Within HSE06 on r2SCAN geometries, a Zn atom (bonded to 4 O; 3.16 Å from the defect) at interstitial H (charge -1; as H on metal; nearest metals Ga at 1.6 Å, Zn at 3.1 Å, Zn at 3.2 Å, Ga at 3.2 Å and Zn at 3.3 Å) in low-density a-InGaZnO<sub>4</sub> (ρ = 5.24 g/cm³) (remark: such values missed their lab check; a learned potential made the glass; usually not the lowest form at this charge) is found to have a ⁶⁷Zn quadrupolar coupling constant C_Q of 23.1 MHz.